{"compound": "amorphous InGaZnO₄ quenched at 270 K/ps", "system": "Zn atom (with a share of the trapped electrons; neighbours O at 1.91 and 1.93 Å; nearest metal In at 2.61 Å; 1.48 Å from the defect) at an O vacancy with one H 3.6 Å away (charge -1; as H on metal; the missing O was bonded to 2 In and 1 Ga; the metals nearest to the vacant site are Zn at 1.5 Å, In at 1.9 Å, Zn at 2.1 Å, Zn at 2.6 Å and Ga at 3.0 Å)", "method": "HSE06 ΔSCF on r²SCAN geometries", "remark": "not checked against measurements; a learned potential made the glass; metals trap two of the electrons, and in HSE06 such forms are almost never as stable as charge +1; includes a lasting rearrangement of the glass; without the cell's charged background, about 0.2 eV higher per unit of positive charge", "E_B(Zn 2p) − ⟨E_B(Zn 2p, defect-free film)⟩ [eV]": 0.41}
{"compound": "In-Zn-O in the amorphous phase (In:Zn at. ratio 1:5)", "system": "Zn atom (neighbours O at 1.93, 1.96 and 2.01 Å; H at 1.75 Å; nearest metal Zn at 2.85 Å; 1.75 Å from the defect) at an O vacancy holding one H (charge +1; as H on metal; the missing O was bonded to 2 In and 2 Zn; nearest metals Zn at 2.0 Å, Zn at 2.0 Å, In at 2.2 Å, In at 2.9 Å and Zn at 3.2 Å)", "method": "LAK ΔSCF on r²SCAN geometries", "remark": "not checked against measurements; a learned potential made the glass; without the cell's charged background, about 0.2 eV higher per unit of positive charge", "E_B(Zn 2p) − ⟨E_B(Zn 2p, defect-free film)⟩ [eV]": 0.25}
{"compound": "amorphous oxide with a metal composition of In:Ga:Zn = 1:1:4", "system": "Zn atom (with a share of the trapped electrons; neighbours O at 1.98, 2.04 and 2.07 Å; nearest metal Zn at 2.60 Å; 1.57 Å from the defect) at an O vacancy (charge 0; the missing O was bonded to 4 Zn; nearest metals Zn at 1.6 Å, Zn at 1.9 Å, Zn at 1.9 Å, Zn at 3.0 Å and In at 3.6 Å)", "method": "r²SCAN ΔSCF", "remark": "not checked against measurements; a learned potential made the glass", "E_B(Zn 2p) − ⟨E_B(Zn 2p, defect-free film)⟩ [eV]": -0.10}
{"compound": "amorphous oxide with a metal composition of In:Ga:Zn = 1:3:6", "system": "Zn atom (neighbours O at 1.96, 1.98 and 2.05 Å; H at 1.58 Å; nearest metal Zn at 2.87 Å; 1.58 Å from the defect) at interstitial H (charge -1; as H on metal; nearest metals Zn at 1.6 Å, In at 2.2 Å, Zn at 2.6 Å, Ga at 2.7 Å and Ga at 3.1 Å)", "method": "HSE06 ΔSCF on r²SCAN geometries", "remark": "not checked against measurements; a learned potential made the glass; usually not the lowest form at this charge; includes a lasting rearrangement of the glass; without the cell's charged background, about 0.2 eV higher per unit of positive charge", "E_B(Zn 2p) − ⟨E_B(Zn 2p, defect-free film)⟩ [eV]": 0.00}
{"compound": "amorphous oxide with a metal composition of In:Ga:Zn = 3:1:2", "system": "nearest metal to an H on metal at an O vacancy holding two H (charge 0)", "method": "r²SCAN ΔSCF", "remark": "not checked against measurements; a learned potential made the glass; some sites include a lasting rearrangement of the glass", "Zn 2p BE shift vs. the defect-free film's Zn mean (average of 5 Zn sites) [eV]": 0.01, "Zn 2p CLS (min. of 5 Zn sites, site BE minus average Zn BE in the defect-free film) [eV]": -0.30, "highest zinc 2p binding-energy shift among the 5 sites occupied by zinc, with that element's mean in the defect-free film taken as zero [eV]": 0.49, "1σ spread of the Zn 2p core-level binding-energy shift over 5 sites where that atom is Zn [eV]": 0.29}
{"compound": "In-Zn-O in the amorphous phase (In:Zn at. ratio 1:3)", "system": "Zn atom (neighbours O at 1.89, 1.93, 1.96 and 2.06 Å; nearest metal Zn at 2.68 Å; 2.51 Å from the defect) at interstitial H (charge +1; as a hydroxyl; nearest metals Zn at 2.3 Å, Zn at 2.5 Å, Zn at 2.5 Å, Zn at 2.5 Å and In at 2.6 Å)", "method": "HSE06 ΔSCF on r²SCAN geometries", "remark": "not checked against measurements; a learned potential made the glass; without the cell's charged background, about 0.2 eV higher per unit of positive charge", "E_B(Zn 2p) − ⟨E_B(Zn 2p, defect-free film)⟩ [eV]": 0.34}
{"compound": "amorphous oxide with a metal composition of In:Ga:Zn = 1:4:1", "system": "Zn atom (with a share of the trapped electrons; neighbours O at 1.98 and 2.07 Å; nearest metal Ga at 2.47 Å; 1.25 Å from the defect) at an O vacancy (charge 0; the missing O was bonded to 2 Ga and 1 Zn; nearest metals Zn at 1.3 Å, Ga at 1.5 Å, Ga at 2.9 Å, Ga at 3.2 Å and Ga at 3.3 Å)", "method": "r²SCAN ΔSCF", "remark": "not checked against measurements; a learned potential made the glass", "E_B(Zn 2p) − ⟨E_B(Zn 2p, defect-free film)⟩ [eV]": 0.49}
{"compound": "wurtzite AlN", "space_group": "P63mc", "system": "Zn on Al's site next to a vacancy of N, charge -2, atom: Zn with 3 N at 2.07 to 2.20 Å and 1 Al at 2.62 Å, part of the defect", "method": "r²SCAN ΔSCF", "remark": "such values missed their lab check, which had only other elements", "Zn 2p core-level binding energy shift relative to substitutional Zn on the Al site in charge state -1 [eV]": -0.51, "initial-state term of ΔE_B(Zn 2p) (reference: Zn on the Al site, defect charge -1) [eV]": 0.04, "final-state relaxation contribution to the Zn 2p BE shift (reference: Zn on the Al sublattice at charge -1) [eV]": -0.55}
{"compound": "In-Zn-O in the amorphous phase (In:Zn at. ratio 1:1)", "system": "Zn atom (neighbours O at 1.88, 1.90 and 1.91 Å; nearest metal Zn at 2.70 Å; 2.88 Å from the defect) at interstitial H (charge +1; as a hydroxyl; nearest metals Zn at 2.5 Å, Zn at 2.5 Å, In at 2.6 Å, Zn at 2.9 Å and Zn at 2.9 Å)", "method": "LAK ΔSCF on r²SCAN geometries", "remark": "not checked against measurements; a learned potential made the glass; without the cell's charged background, about 0.2 eV higher per unit of positive charge", "E_B(Zn 2p) − ⟨E_B(Zn 2p, defect-free film)⟩ [eV]": 0.76}
{"compound": "amorphous In-Zn oxide (In:Zn = 2:1)", "system": "metal atom (of those within 4 Å) whose 1s level changes most at interstitial H (charge +1)", "method": "HSE06 ΔSCF on r²SCAN geometries", "remark": "not checked against measurements; a learned potential made the glass; without the cell's charged background, about 0.2 eV higher per unit of positive charge; some sites aren't minima in HSE06; some sites include a lasting rearrangement of the glass", "Zn 2p BE shift vs. the defect-free film's Zn mean (average of 14 Zn sites) [eV]": 0.38, "Zn 2p CLS (min. of 14 Zn sites, site BE minus average Zn BE in the defect-free film) [eV]": -0.05, "highest zinc 2p binding-energy shift among the 14 sites occupied by zinc, with that element's mean in the defect-free film taken as zero [eV]": 0.78, "Zn 2p core-level shift (CLS) averaged over the 9 sites with 4 O as bonded neighbours and referenced to the mean Zn binding energy in the defect-free film [eV]": 0.43, "Zn 2p core-level shift (CLS) averaged over the 4 sites with 5 O as bonded neighbours and referenced to the mean Zn binding energy in the defect-free film [eV]": 0.17}
{"compound": "amorphous oxide with a metal composition of In:Ga:Zn = 5:1:3", "system": "Zn atom (neighbours O at 1.95, 1.95, 1.97 and 2.09 Å; nearest metal In at 2.85 Å; 2.23 Å from the defect) at an O vacancy (charge +2; the missing O was bonded to 2 In and 2 Zn; nearest metals In at 2.1 Å, Zn at 2.2 Å, In at 2.6 Å, Zn at 2.8 Å and In at 3.4 Å)", "method": "r²SCAN ΔSCF", "remark": "not checked against measurements; a learned potential made the glass; without the cell's charged background, about 0.2 eV higher per unit of positive charge", "E_B(Zn 2p) − ⟨E_B(Zn 2p, defect-free film)⟩ [eV]": 0.53}
{"compound": "amorphous oxide with a metal composition of In:Ga:Zn = 2:1:3", "system": "Zn atom (neighbours O at 1.95, 2.01 and 2.02 Å; H at 1.68 Å; nearest metal Zn at 2.67 Å; 1.68 Å from the defect) at interstitial H (charge -1; as H on metal; nearest metals Zn at 1.7 Å, Zn at 1.9 Å, Zn at 2.5 Å, Zn at 2.8 Å and Zn at 3.1 Å)", "method": "HSE06 ΔSCF on r²SCAN geometries", "remark": "not checked against measurements; a learned potential made the glass; usually not the lowest form at this charge; includes a lasting rearrangement of the glass; without the cell's charged background, about 0.2 eV higher per unit of positive charge", "E_B(Zn 2p) − ⟨E_B(Zn 2p, defect-free film)⟩ [eV]": 0.08}
{"compound": "Ga-Zn-O in the amorphous phase (Ga:Zn at. ratio 1:1)", "system": "Zn atom (neighbours O at 1.94, 1.95 and 2.13 Å; H at 1.64 Å; nearest metal Ga at 2.99 Å; 1.64 Å from the defect) at interstitial H (charge -1; as H on metal; nearest metals Zn at 1.6 Å, Zn at 1.6 Å, Ga at 2.7 Å, Ga at 3.0 Å and Ga at 3.4 Å)", "method": "HSE06 ΔSCF on r²SCAN geometries", "remark": "not checked against measurements; a learned potential made the glass; usually not the lowest form at this charge; includes a lasting rearrangement of the glass; without the cell's charged background, about 0.2 eV higher per unit of positive charge", "E_B(Zn 2p) − ⟨E_B(Zn 2p, defect-free film)⟩ [eV]": 0.23}
{"compound": "amorphous In-Ga-Zn oxide (In:Ga:Zn = 1:1:2)", "system": "Zn atom (with a share of the trapped electrons; neighbours O at 1.97, 2.03 and 2.08 Å; nearest metal Zn at 2.42 Å; 1.64 Å from the defect) at an O vacancy with one H 2.4 Å away (charge -1; as H on metal; the missing O was bonded to 1 In, 1 Ga and 2 Zn; the metals nearest to the vacant site are Zn at 1.5 Å, Zn at 1.6 Å, In at 2.0 Å, Ga at 3.0 Å and Ga at 3.6 Å)", "method": "r²SCAN ΔSCF", "remark": "not checked against measurements; a learned potential made the glass; it may ionize in a larger cell; metals trap two of the electrons, and in HSE06 such forms are almost never as stable as charge +1; includes a lasting rearrangement of the glass; without the cell's charged background, about 0.2 eV higher per unit of positive charge", "E_B(Zn 2p) − ⟨E_B(Zn 2p, defect-free film)⟩ [eV]": -0.36}